Calculated properties

When Be on Al's site at the top of the slip by 1/6[11-2] on (111) in Al [Fm-3m] is calculated with PBEsol on r2SCAN geometries (remark: not checked against measurements), the segregation energy at the site closest to the fault plane (negative = bound) is 0.019 eV and the minimum segregation energy among sites near the fault, negative if attractive is -0.010 eV. When the (110) surface of Rh2Si [Pnma] (outer planes as cut: Rh/Si/Si/Rh at depths of 0.0/0.2/0.4/0.6 Å, axes: 5.5 × 3.9 × 7.4 Å) is calculated with optB88-vdW//rev-vdW-DF2 (remark: not checked against measurements), the work function is 4.80 eV. When an In atom (bonded to 5 O at 2.05 to 2.28 Å) in amorphous 5:1:3 indium-gallium-zinc oxide (defect-free, melt-quenched sample 3) is calculated with r²SCAN (remark: such values missed their lab check, which had only other elements; a learned potential made the glass), the indium-115 quadrupolar coupling C_Q is -84 MHz and the η_Q is 0.50. We ran LDA on PBEsol geometries on Ti lattice sites left vacant at random in Ti3Al [#194] (defect-to-lattice-site ratio 6.2:100, corresponding to 8% of the titanium positions) and found that its N(E_F) is 1.0 states/(eV atom). We ran transition-state theory on RPBE//r2SCAN+rVV10 on the reaction AsH3(g) → AsH2* + H* (dissociative adsorption) at the two atoms of one dimer (bare Ge and bare Ge) on hydrogen-passivated (2×1) reconstruction of the germanium (001) surface, outside the reaction site (2.56 nm² slab cell) (remark: r2SCAN+rVV10 missed its lab check on barriers) and found that its log10(rate/s⁻¹) per free site from the gas at 1 Torr, 300 °C is -1.9, its log10(rate/s⁻¹) per free site from the gas at 1 Torr, 400 °C is -1.2, its log10(rate/s⁻¹) per free site from the gas at 1 Torr, 500 °C is -0.7 and its log10 of the rate constant in s⁻¹ from the adsorbed state at 300 °C is 7.1. We ran r²SCAN on SnO2 (P42/mnm) with H on 1.04% of the O sites (5.7×10²⁰ cm⁻³) (periodic array of neutral dopants, at the undoped r2SCAN lattice, no spin-orbit coupling) (remark: not checked against measurements) and found that its impurity potential seen by electrons 1.07 eV from E_C at a crystal momentum transfer of 0.57 Å⁻¹ (rms matrix element × V_cell) is 210 eV Å³. When Y(Hf)-H(i) in ordered Hf0.5Zr0.5O2 [#7] (polar orthorhombic phase, Hf and Zr in alternate (001) planes, charge -2, C1 symmetry, local vibrational mode: the 3rd highest of 3) is calculated with HSE06 at r2SCAN's lattice, the harmonic wavenumber ν̃ is 1119 1/cm. When gaseous Ir(C5Me5)(CO)2 (name: dicarbonyl(pentamethylcyclopentadienyl)iridium) is calculated with r2SCAN-D4//ωB97X-D3(BJ) (remark: not checked against measurements; the ion is at best metastable; a dipole-bound anion wouldn't show in this basis), the adiabatic electron affinity E_ea is 0.29 eV. When gaseous SOBr (name: bromooxosulfur) is calculated with ωB97X-D3(BJ), the S–O interatomic distance is 1.464 angstrom, the S–Br interatomic distance is 2.205 angstrom and the angle between the S–Br and S–O bonds is 109 degrees. We ran transition-state theory on RPBE//r2SCAN+rVV10 on the reaction O-H* + InMe3 → O-InMe2* + CH4 (first ligand exchange) on hydroxylated α-cristobalite SiO2(101) with 4.9 single silanols per nm² (1.63 nm² slab cell) (remark: r2SCAN+rVV10 missed its lab check on barriers) and found that its log10(rate/s⁻¹) per free site from the gas at 1 Torr, 100 °C is -9.3, its log10(rate/s⁻¹) per free site from the gas at 1 Torr, 200 °C is -7.4, its log10(rate/s⁻¹) per free site from the gas at 1 Torr, 300 °C is -6.1 and its log10(rate/s⁻¹) per free site from the gas at 1 Torr, 400 °C is -5.2. When an O atom (bonded to 2 In and 1 Zn; to 2 In, 1 Ga and 1 Zn without the defect; 2.49 Å from the defect) at an O vacancy holding one H (charge +1; as H on metal; the missing O was bonded to 1 In and 2 Ga; nearest metals Ga at 1.8 Å, Ga at 2.0 Å, In at 2.5 Å, In at 3.2 Å and Zn at 3.2 Å) in amorphous InGaZnO4 (cooled at 270 K/ps) is calculated with r²SCAN (remark: not checked against measurements; a learned potential made the glass; includes a lasting rearrangement of the glass; without the cell's charged background, about 0.2 eV higher per unit of positive charge; with the core hole its sign may differ), the initial-state O 1s core-level binding energy shift relative to the O average in the defect-free film is -0.15 eV and the defect-induced initial-state shift in the O 1s binding energy of the same atom is -0.51 eV. We ran ωB97X-D3(BJ) on GeCl4 + SiH(CH3)3 → GeHCl3 + SiCl(CH3)3 (gas-phase ligand exchange) and found that its bond length r(Ge–Cl) (reactant 1, reacting bond) is 2.11 angstrom, its Ge–Cl Mayer bond order in the first reactant (reacting bond) is 1.12, its Hirshfeld partial charge on the Ge atom of the first reactant is 0.42 e, its R_Si–H (reacting bond in reactant 2) is 1.49 angstrom, its MBO(Si–H) for the reacting bond in the second reactant is 0.94 and its Hirshfeld charge on Si in the second reactant is 0.36 e.